Computed values

Fe2Ti3N3 [I4/mmm, no. 139]; r2SCAN meta-GGA; formation energy: -1.40 eV/atom
LaScC2 [C2/m]; r2SCAN meta-GGA; formation energy: -0.42 eV/atom
LaGaO2 [P21/m]; r2SCAN meta-GGA; formation energy: -2.62 eV/atom
Ca6HgO8 [Fm-3m, no. 225]; r2SCAN meta-GGA; formation energy: -2.56 eV/atom
TiTl2 [P-3m1]; optB86b-vdW; formation energy: 0.29 eV/atom
Ga3N2 [Cmc2_1, no. 36]; r2SCAN meta-GGA; formation energy: -0.48 eV/atom
BaCo2SnN2 [Pmmm, no. 47]; r2SCAN meta-GGA; formation energy: -0.06 eV/atom
AuSn2SiAs3 [Pc, no. 7]; r2SCAN+rVV10; formation energy: 0.01 eV/atom
Mn3WN4 [Pmn2_1, no. 31]; r2SCAN meta-GGA; formation energy: -0.63 eV/atom
FeBSe3 [C2/m, no. 12]; r2SCAN meta-GGA; formation energy: -0.23 eV/atom
CoPd2ZrO6 [C2/m, no. 12]; r2SCAN+U; formation energy: -1.67 eV/atom
NiFeHfO5 [Cc, no. 9]; r2SCAN+U; formation energy: -2.15 eV/atom
Al2SeO6 [P42/mnm]; HSE06 hybrid DFT; formation energy: -1.95 eV/atom
Ba2RuO6 [P-3m1, no. 164]; r2SCAN meta-GGA; formation energy: -1.85 eV/atom
NiB8 [R-3m, no. 166]; r2SCAN meta-GGA; formation energy: 0.16 eV/atom
Li2Sc4HfV2N8 [P3m1, no. 156]; r2SCAN meta-GGA; formation energy: -1.68 eV/atom
Cu2TaAl [Cm, no. 8], NM calculation; r2SCAN meta-GGA; formation energy: -0.22 eV/atom
CoPd5Pb2Bi2Se4 [Cm, no. 8]; r2SCAN meta-GGA; formation energy: -0.35 eV/atom
TbInZrS5 [Cmc21]; r2SCAN+rVV10; formation energy: -1.62 eV/atom
Ti2NbCdC2 [P6_3/mmc, no. 194]; r2SCAN meta-GGA; formation energy: -0.71 eV/atom
La2ScN3 [P-3m1, no. 164]; r2SCAN meta-GGA; formation energy: -1.57 eV/atom
Zn3AlAs3 [Cm, no. 8], NM calculation; r2SCAN+rVV10; formation energy: -0.28 eV/atom
Ag2BiIO6 [R3]; r2SCAN+rVV10; formation energy: -0.55 eV/atom
YCuS2 [P3m1, no. 156]; r2SCAN meta-GGA; formation energy: -1.60 eV/atom
Sc2MgGeP4 [P2/m, no. 10]; r2SCAN+rVV10; formation energy: -1.00 eV/atom
Sr8Ni4O15 [C2/m, no. 12]; r2SCAN meta-GGA; formation energy: -2.26 eV/atom
ScSiBi4 [P-3, no. 147]; r2SCAN+rVV10; formation energy: -0.17 eV/atom
ZrNbMn3Al [P-3m1]; r2SCAN meta-GGA; formation energy: -0.23 eV/atom
FePd2 [Cmcm, no. 63], NM calculation; r2SCAN meta-GGA; formation energy: 0.54 eV/atom
LiSiBO4 [R3, no. 146]; r2SCAN meta-GGA; formation energy: -2.74 eV/atom
Mg2Fe2Se5 [P-3m1, no. 164]; r2SCAN+rVV10; formation energy: -0.79 eV/atom
Sc2WTe5 [P1, no. 1]; r2SCAN+rVV10; formation energy: -0.90 eV/atom